Q: What does r2SCAN meta-GGA give for Br_O (site 3 of 9) in triclinic Mo2Cu3O9 [P-1] (substitution level 1/18) (remark: doubtful)?
A: The calculated widest gap in the density of states around EF is 0.416 eV and the calculated energy gap between occupied and unoccupied states is 0.000 eV.

Q: What does HISS give for the (100) face of monoclinic ordered In0.4Al0.6P0.4As0.6 [C2] (13.6 Å slab)?
A: The conduction band minimum below the vacuum level is 3.24 eV.

Task: estimate the EAM (force field) result for orthorhombic Al4CuAg2 [Imm2].
Answer: atomic volume 16.1 Å3/atom

Q: What does SevenNet-l3i5+D3(BJ) (machine-learned potential) give for monoclinic Ag2N2C2SO [Pm]?
A: The formation energy is 0.01 eV per atom.

Q: What does DFT (PBEsol) give for Si_Al in tetragonal AlW6Ta [P4/mmm] (substitution level 1/4)?
A: The density of states N(E) averaged over approximately EF ± 0.4 eV is 0.679 states/eV per atom.

Q: What does HSE06 hybrid DFT give for the (010) face of monoclinic Ir2Ca3Ge4 [C2/m] (8.6 Å slab)?
A: The work function Φ is 4.00 eV.

Q: What does HSE12s give for rhombohedral YLaO2 [R-3m]?
A: The calculated bandgap energy is 0.00 eV.

Task: estimate the r²SCAN+SOC result for rhombohedral Zr5C4 [R-3m].
Answer: density of states N(E) averaged over approximately EF ± 0.2 eV 0.405 states/eV per atom

Task: estimate the HSE06 hybrid DFT result for Ag_i[0] in tetragonal Ag5AuTe8 [I-4] (supercell size: 28 atoms).
Answer: calculated energy gap between occupied and unoccupied states 0.000 eV

Task: estimate the r²SCAN+rVV10 result for the (010) surface of Y2CoMnO6 [P21/c] (11.1 Å film) (remark: doubtful: it includes the strain energy of another functional's geometry).
Answer: surface energy γ 1.74 J/m^2

Q: What does PBEsol+D3 give for the (001) face of orthorhombic Al2GeO5 [Cmcm] (14.2 Å slab) (remark: doubtful: it includes the strain energy of another functional's geometry)?
A: The surface energy γ is 1.78 J/m^2.

Task: estimate the DFT (PBEsol) result for the (10-10) face of hexagonal WNiP2 [P6_3/mmc] (14.4 Å slab).
Answer: work function Φ 5.07 eV

Q: What does r2SCAN meta-GGA give for BaSrLa2Ti4O12 [I4/mmm]?
A: The atomic volume is 12.3 Å3/atom.

Task: estimate the mBEEF result for V_Co[0] in hexagonal Co3Ru3W2 [P-6m2] (pure-element reservoirs, 24-atom supercell) (remark: doubtful: it includes the strain energy of another functional's geometry).
Answer: formation energy 2.44 eV

Q: What does DD-RSH-CAM give for monoclinic strontium orthogermanate [P2_1/c]?
A: The calculated widest gap in the density of states around EF is 7.489 eV and the calculated energy gap between occupied and unoccupied states is 7.489 eV.

Task: estimate the PET-OMat-S (machine-learned potential) result for tetragonal GaZn2CaSi [I-4m2].
Answer: K0 55 GPa